Formula, Space group, Method, Result
Ca3Cu2FeN4, P-4m2, DFT (PBEsol), ΔEf -0.56 eV per atom
SnAs (tin monoarsenide), "Pm-3m, cubic", DFT (r2SCAN), volumetric mass density 7.11 g/cm3; energy relative to the most stable decomposition products 399 meV per atom; cohesive energy 2.74 eV per atom; density of states at the Fermi energy 0.54 per eV per atom
CuInGe2P4, "Pc, monoclinic", DFT (r2SCAN), mh* along the lightest direction 0.26 m_0; hole effective mass in the heaviest direction 0.93 m_0; density of states effective mass of holes mdh 0.60 m_0; energy separation between the highest and second-highest valence bands at the VBM k-point 0.07 eV; minimum splitting between the top two valence bands near the VBM 0.03 eV; absolute VBM offset between spin channels 0.00 eV
LiLa2SbO6, "R-3, rhombohedral", DFT (r2SCAN), r2SCAN electronic dielectric constant 4.24